| crystal | symmetry | theory | calculated Eg [eV] |
|---|---|---|---|
| BaIr2P2 | P3_121 | evGW0 | 0.35 |
| scheelite-type KTcO4 | I4_1/a | DD-r2SCANH with spin-orbit coupling | 6.76 |
| Sc2TiPt3 | P-3m1 | GGA-PBEsol | 0.00 |
| ZnTiN2 | Pmc2_1 | HSE | 3.45 |